According to LAK on r2SCAN geometries, an O atom (bonded to 1 Ga and 3 Zn at 1.89 to 2.02 Å) in amorphous Ga-Zn oxide (Ga:Zn = 1:2) (defect-free, quenched sample 1) (remark: such values missed their lab check; a learned potential made the glass) has a quadrupole coupling C_Q of ¹⁷O of 2.84 MHz.
According to HSE06 on r2SCAN geometries, an O atom (bonded to 1 In, 1 Ga and 2 Zn; 3.17 Å from the defect) at an O vacancy holding two H (charge 0; as two H on metals; the missing O was bonded to 1 In, 2 Ga and 1 Zn; nearest metals Zn at 1.9 Å, Ga at 2.0 Å, In at 2.2 Å, Ga at 3.0 Å and Ga at 3.2 Å) in amorphous In-Ga-Zn oxide (In:Ga:Zn = 1:2:1) (remark: such values missed their lab check; a learned potential made the glass; includes a lasting rearrangement of the glass) has a quadrupole coupling C_Q of ¹⁷O of 3.06 MHz.
According to r2SCAN meta-GGA, an O atom (bonded to 1 Ga and 3 Zn; 3.63 Å from the defect) at an O vacancy holding two H (charge 0; as two H on metals; the missing O was bonded to 2 Ga and 1 Zn; nearest metals Zn at 1.9 Å, Ga at 1.9 Å, Ga at 2.1 Å, Ga at 3.0 Å and Ga at 3.1 Å) in amorphous InGaZnO_x (In/Ga/Zn molar ratio 1/1/4) (remark: such values missed their lab check; a learned potential made the glass; includes a lasting rearrangement of the glass) has a quadrupole coupling C_Q of ¹⁷O of 3.00 MHz and a field-gradient asymmetry η of 0.58.
At the HSE06 on r2SCAN geometries level, an O atom (bonded to 2 Ga and 1 Zn; 2.95 Å from the defect) at an O vacancy holding two H (charge +2; as one H on metal and a hydroxyl; the missing O was bonded to 2 Ga and 2 Zn; nearest metals Ga at 1.8 Å, Zn at 2.6 Å, Zn at 2.9 Å, Ga at 3.0 Å and Zn at 3.1 Å) in amorphous Ga-Zn oxide (Ga:Zn = 1:1) (remark: such values missed their lab check; a learned potential made the glass) shows a quadrupole coupling C_Q of ¹⁷O of 5.64 MHz.
At the HSE06 on r2SCAN geometries level, an O atom (of a hydroxyl; neighbours Ga at 1.95 Å (which has 4 O), Ga at 2.17 Å (5 O), Zn at 2.20 Å (5 O); H at 0.976 Å; 0.98 Å from the defect) at interstitial H (charge +1; as a hydroxyl; nearest metals Ga at 2.4 Å, Ga at 2.6 Å, Zn at 2.6 Å, Zn at 2.9 Å and Ga at 3.0 Å) in low-density non-crystalline InGaZnO4 (mass density 5.53 g/cm³) (remark: such values missed their lab check; a learned potential made the glass; the sign means little, as η is near 1) shows a quadrupole coupling C_Q of ¹⁷O of -6.01 MHz and a field-gradient asymmetry η of 1.
According to r2SCAN meta-GGA, an O atom (bonded to 2 In and 1 Ga; 2.82 Å from the defect) at an O vacancy (charge 0; the missing O was bonded to 3 In; nearest metals In at 1.7 Å, In at 1.8 Å, In at 2.2 Å, In at 3.2 Å and Ga at 3.6 Å) in amorphous InGaZnO_x (In/Ga/Zn molar ratio 3/1/1) (remark: such values missed their lab check; a learned potential made the glass) has a quadrupole coupling C_Q of ¹⁷O of 3.90 MHz and a field-gradient asymmetry η of 0.74.
According to r2SCAN with semicore states, an O atom (bonded to 1 In and 3 Ga at 1.91 to 2.36 Å) in a-InGaO (In:Ga = 1:2) (defect-free, quenched sample 1) (remark: such values missed their lab check; a learned potential made the glass) has a quadrupole coupling C_Q of ¹⁷O of 4.83 MHz.
According to r2SCAN meta-GGA, an O atom (bonded to 1 In and 2 Ga at 1.81 to 2.18 Å) in amorphous InGaZnO_x (In/Ga/Zn molar ratio 2/2/1) (defect-free, quenched sample 1) (remark: such values missed their lab check; a learned potential made the glass) has a quadrupole coupling C_Q of ¹⁷O of 6.10 MHz and a field-gradient asymmetry η of 0.15.
At the LAK on r2SCAN geometries level, an O atom (bonded to 3 In and 1 Zn; 2.68 Å from the defect) at an O vacancy (charge 0; the missing O was bonded to 1 In and 2 Zn; nearest metals In at 1.2 Å, Zn at 2.3 Å, Zn at 2.4 Å, In at 3.0 Å and Zn at 3.1 Å) in amorphous InGaZnO_x (In/Ga/Zn molar ratio 2/1/3) (remark: such values missed their lab check; a learned potential made the glass; includes a lasting rearrangement of the glass) shows a quadrupole coupling C_Q of ¹⁷O of 3.02 MHz.
According to r2SCAN meta-GGA, an O atom (bonded to 3 In and 1 Ga; 3.21 Å from the defect) at interstitial H (charge +1; as a hydroxyl; nearest metals In at 2.5 Å, In at 2.6 Å, In at 2.8 Å, In at 2.9 Å and In at 2.9 Å) in amorphous In-Ga-Zn oxide (In:Ga:Zn = 10:1:1) (remark: such values missed their lab check; a learned potential made the glass; the structure isn't a minimum in HSE06; includes a lasting rearrangement of the glass) has a quadrupole coupling C_Q of ¹⁷O of 1.43 MHz and a field-gradient asymmetry η of 0.73.
At the LAK on r2SCAN geometries level, an O atom (bonded to 1 In and 2 Ga; 3.78 Å from the defect) at an O vacancy holding two H (charge 0; as two H on metals; the missing O was bonded to 3 In; nearest metals In at 2.0 Å, In at 2.2 Å, In at 2.3 Å, Ga at 3.0 Å and Zn at 3.1 Å) in amorphous In-Ga-Zn oxide (In:Ga:Zn = 4:2:3) (remark: such values missed their lab check; a learned potential made the glass) shows a quadrupole coupling C_Q of ¹⁷O of 4.75 MHz.
At the r2SCAN meta-GGA level, an O atom (bonded to 2 In and 1 Ga; 3.18 Å from the defect) at an O vacancy (charge +2; the missing O was bonded to 2 In and 1 Ga; nearest metals In at 2.3 Å, In at 2.4 Å, Ga at 2.6 Å, Zn at 3.4 Å and Ga at 3.5 Å) in amorphous In-Ga-Zn oxide (In:Ga:Zn = 3:1:2) (remark: such values missed their lab check; a learned potential made the glass) shows a quadrupole coupling C_Q of ¹⁷O of 5.10 MHz and a field-gradient asymmetry η of 0.34.